Calculated properties

[PBEsol] AlN(10-10) surface with each top-layer Al capped by one NH2 and each top-layer N by one H, band of the scissor of NH2 bonded to Hf (2 modes per cell) at the reacting site after the step N-H* + N-Hf(NH2)3* → (N)2Hf(NH2)2* + NH3 (earlier: HfCl4 binds at N-H and loses Cl as HCl, then NH3 replaces the grafted group's Cl with NH2, releasing HCl (three times)), supercell cross-section 0.9 nm² (remark: not checked against measurements; the product may have lower forms; rough, from few k-points): in-plane infrared intensity I_x + I_y per cell = 22 km/mol
[r2SCAN+rVV10] alpha-cristobalite SiO2 (101) surface, single silanol coverage 4.9 /nm², reaction O-SbCl2* + H2S → O-SbCl(SH)* + HCl (co-reactant's ligand exchange; following O-H* + SbCl3 → O-SbCl2* + HCl; the grafted Sb is bonded to one O of the surface), periodic surface cell, 1.63 nm² (remark: this method missed its lab check on barriers; a higher saddle may lie on the way): activation energy with respect to the adsorbed reactant = 0.66 eV, transition state energy with respect to the isolated reactants = 0.19 eV, activation energy of the reverse reaction starting from the adsorbed products = 0.19 eV, energetic span of the reaction path, desorption included (largest rise from any state to a later one) = 0.79 eV
[r2SCAN+rVV10//rev-vdW-DF2] the reaction CH3OH* → CH3* + OH* on Ir(211) precovered with 1.6 (Cp) per nm², 1.82 nm² cell (remark: the same calculation in rev-vdW-DF2 missed its lab check on clean surfaces' barriers): reaction barrier measured from the adsorbed reactant = 1.57 eV, reverse activation barrier from the separately adsorbed products = 2.85 eV, E_a,app (from the gas-phase reactant) = 0.60 eV
[PW6B95-D3(BJ)//ωB97X-D3(BJ)] reactant complex of the gas-phase abstraction MoHCp(CO)3 + Cl → MoCp(CO)3 + HCl, spin multiplicity 2 (remark: not checked against measurements): ΔH(298 K) relative to separated reactants = -105.9 kJ mol⁻¹
[r2SCAN] 4H-SiC in P63mc, S on C's site next to interstitial C, on the hexagonal site of C, net spin 0 μB at charge 0 and 1 μB at charge -1 (remark: it has rearranged away from the named sites; such barriers missed their lab check, and real ones can be far lower): ΔE_b for electron capture, q = 0 (classical, from potential energy curves along the configuration coordinate) = 0.07 eV
[optB88-vdW//rev-vdW-DF2] reaction HCOOH* → CHOH* + O* on Ru(0001) precovered with 1.3 COD per nm², 1.59 nm² cell, cod: 1,5-cyclooctadiene (remark: the same calculation in rev-vdW-DF2 missed its lab check on clean surfaces' barriers): reaction barrier measured from the adsorbed reactant = 0.70 eV
[harmonic transition-state theory on optB88-vdW//rev-vdW-DF2] the reaction HfF2* → HfF* + F* on Si-terminated HfSi(210) (axes b < c < a) (remark: the same calculation in rev-vdW-DF2 missed its lab check on barriers; the barrier may be too low, as DFT didn't follow the whole path): log10 of the forward rate coefficient in s⁻¹ at 200 °C = -3.6, log10 of the forward rate coefficient in s⁻¹ at 300 °C = -0.5, log10 of the forward rate coefficient in s⁻¹ at 400 °C = 1.6, log10 k_b (s⁻¹ per site, unit coverages) at 300 °C = 6.5
[HSE06] interstitial N near the interface of amorphous Al2O3 on amorphous InGaZn4O7, 1.7 Å into the amorphous InGaZn4O7 from interface 1, bonded to 1 Al + 2 O at charge +3, bonded to 1 O + 3 Zn at charge -1 (remark: one site in one model; one charge is only metastable; the glass itself may hold the carrier; not converged with the cell's size; its depth differs with its charge; this method missed its lab check; includes rebonding): ΔQ (+2/0) = 23.4 amu^½ Å
[PBEsol ΔSCF on r2SCAN+rVV10 geometries] monoclinic ZrO2(001) hydroxylated to 7.5 bridged OH groups/nm², C atom (in C9H24N3Zr; bonded to 2 H, N and C; one of 3 alike) of the adsorbed product of the step O-H* + Zr(NEtMe)4 → O-Zr(NEtMe)3* + HNEtMe, coverage 0.93 × 10¹⁴ cm⁻² (remark: not checked against measurements; the product may have lower forms): C 1s binding energy shift relative to the C bonded to 2 H, N and C in Zr(NEtMe)4 vapor = -0.38 eV
[binary-encounter-Bethe (BEB) theory on G0W0 levels//ωB97X-D3(BJ)] gaseous Mo(OEt), name: ethoxomolybdenum (remark: not checked against measurements): maximum total ionisation cross section by electron impact = 14.9 Å², electron energy at the ionization cross section maximum = 70 eV
[PBEsol] β-Si3N4(0001) functionalized with NH2 at 6.0/nm² and NH at 6.0/nm², band of the torsion of NH2 bonded to Hf (mixed with the wag of NH2 bonded to Hf; rock of NH2 bonded to Hf; one mode per cell) at the reacting site after the step N-Hf(NH2)(NEtMe)2* + NH3 → N-Hf(NH2)2(NEtMe)* + HNEtMe (earlier: Hf(NEtMe)4 binds at N-H and loses NEtMe as HNEtMe, then NH3 replaces the grafted group's NEtMe with NH2, releasing HNEtMe), supercell cross-section 1.5 nm² (remark: not checked against measurements; the product may have lower forms; less sure, as it couples to atoms that were held): out-of-plane IR intensity per cell = 0.4 km/mol
[r2SCAN+rVV10//rev-vdW-DF2] reaction CH3OH* → CH2OH* + H* on Mo(110) with 1.1 toluene per nm² preadsorbed, cell cross-section 1.75 nm^2 (remark: not checked against measurements): Δ_rE for separately adsorbed species = -0.54 eV